Calculated properties

Compound & Theory & Remark & Result \\
\hline
NbNi$_3$/4H-SiC(000$\bar{1}$) & r2SCAN with HSE06 band edges & this method failed its lab check & Schottky barrier Φ$_n$ 1.30 eV; Schottky barrier Φ$_p$ 1.83 eV \\
Pm$\bar{3}$m Cu$_3$Au(100) grown on Fm$\bar{3}$m Al(100) & r2SCAN+rVV10 & - & interfacial work of separation 3.42 J/m²; shortest interatomic distance across the interface 2.39 Å; ΔΦ (Cu$_3$Au relative to Al) 0.11 eV \\
Fm$\bar{3}$m ErSb(100) grown on P6$_3$/mcm Ti$_5$Si$_3$(10$\bar{1}$0) & r2SCAN+rVV10 & - & interfacial work of separation 2.43 J/m²; shortest interatomic distance across the interface 2.66 Å; ΔΦ (ErSb relative to Ti$_5$Si$_3$) 0.41 eV \\
InGaP (In content 43.75%)–GaP heterointerface, (001) orientation, at the in-plane lattice constant of GaP & HSE06 + SOC & - & ΔE$_c$ (GaP relative to In$_{0.4375}$Ga$_{0.5625}$P) 0.112 eV; ΔE$_v$ (In$_{0.4375}$Ga$_{0.5625}$P relative to GaP) 0.186 eV; calculated band gap of In$_{0.4375}$Ga$_{0.5625}$P 1.920 eV; calculated band gap of GaP 2.218 eV \\
Pnma GeSe(100) grown on I4/mmm La$_2$O$_2$Te(101) & r2SCAN+rVV10 & - & interfacial work of separation 0.48 J/m²; shortest interatomic distance across the interface 2.99 Å; potential step due to the interface dipole 1.12 eV \\
Pnma LaYO3(110) on C2/m NiPS3(001) & r2SCAN+rVV10 with HSE06 band edges & - & ΔE$_v$ (LaYO$_3$ relative to NiPS$_3$) 0.95 eV; ΔE$_c$ (LaYO$_3$ relative to NiPS$_3$) 4.31 eV \\
P21/c La2Si2O7(011) on Fm-3m MgS(100) & r2SCAN+rVV10 & - & interfacial work of separation 0.61 J/m²; shortest interatomic distance across the interface 2.01 Å; potential step due to the interface dipole -2.18 eV \\
crystalline TiAlN$_2$ in contact with amorphous HfSiO$_4$, with 4.5 interfacial O atoms per nm² & DFT-r2SCAN & a learned potential made the glass & workfunction of the detached gate metal 5.398 eV \\